Calculated properties

PBEsol gives monoclinic ordered Sn0.25Ge0.25Si0.5O2 in P2/m, #10 ((001) plane strained biaxially by +0.75%) a longest Ge bond length in the first coordination shell of 1.924 Å and an ε_zz (z normal to the (001) plane) of -0.804 %.

PBEsol predicts that monoclinic ordered Ge0.25Si0.75O2 in C2/m, #12 ((001) plane strained biaxially by +0.8%) has a longest Ge bond length in the first coordination shell of 1.904 Å and an ε_zz (z normal to the (001) plane) of -0.780 %.